Computed values

Calculations on Sr2Pd3CuZn4 (P-4m2) with LDA yield a density of states within about 0.4 eV of the Fermi level of 0.372 states/eV per atom. Calculations on a sulfur substitutional on selenium (site 2 of 2) in As1 Bi1 Sc4 Se2 (P2/m) (1 out of 8) with vdW-DF-cx yield a density of states within about 0.4 eV of the Fermi level of 0.451 states/eV per atom. Calculations on MoSi2-type Ti₂Pd with HSE06 yield a density of states within about 0.4 eV of the Fermi level of 0.507 states/eV per atom. Calculations on ordered Hf₀.₅Ti₀.₅NiSi (Amm2) with BLYP yield a density of states within about 0.4 eV of the Fermi level of 0.667 states/eV per atom. With PBEsol, we obtain for a zirconium substitutional on hafnium (11-fold site) in Ge1 Hf2 (P6̄2m) (1 out of 18) a density of states within about 0.4 eV of the Fermi level of 0.542 states/eV per atom. Calculations on a neutral Rh interstitial in Ca2TiRh4As3 (P-4m2) (30-atom cell) with LDA yield a density of states within about 0.4 eV of the Fermi level of 0.580 states/eV per atom. Calculations on a boron substitutional on nitrogen in Ag1 Ba2 Ir1 N1 (P4/mmm) (1 out of 6) with HSE06 yield a density of states within about 0.4 eV of the Fermi level of 0.334 states/eV per atom. Calculations on Sb substituting for Co in C15 TaCo2 (Fd-3m) (1 in 16) with PBEsol yield a density of states within about 0.4 eV of the Fermi level of 1.313 states/eV per atom, a net spin moment of the cell of 0.001 μB and a largest spin moment on one atom of 0.000 μB. Calculations on an aluminum substitutional on zinc in N1 Sr3 Zn1 (R3̄m) (1 out of 7) with HSEsol yield a density of states within about 0.4 eV of the Fermi level of 0.568 states/eV per atom. With HSE06, we obtain for a neutral boron interstitial defect in Se4 Ta2 Te2 W1 (P3m1) (36-atom host supercell) (remark: doubtful: the cells may differ in a second way, such as a distortion that only some of them made, so their differences needn't come from the stated change) a density of states within about 0.4 eV of the Fermi level of 0.352 states/eV per atom. Calculations on Ba2In3Ga4Sn (C222) with r²SCAN+D3(BJ)-ATM yield a density of states within about 0.4 eV of the Fermi level of 0.291 states/eV per atom. With HSE06, we obtain for a gallium substitutional on zinc (6-fold site) in Ta1 Zn2 (P6₃/mmc) (12.5% Ga-doped) a density of states within about 0.4 eV of the Fermi level of 0.295 states/eV per atom.